Computed values

[DD-r²SCANH with spin-orbit coupling] β-NaFeO2-type ZnGeN₂: calculated band gap = 3.72 eV; vs experiment: band gap = 3.2 eV
[r²SCAN] CuCa₂Si₃ [Fmmm, orthorhombic]: E_form = -0.57 eV atom⁻¹
[r²SCAN+rVV10] VDyO₄ [I4₁/amd, tetragonal]: E_form = -3.36 eV atom⁻¹
[r²SCAN+U] Mg2Fe2Ti2VO4(PO4)5 [P1], (1-21) surface: specific surface energy = 0.65 J m-2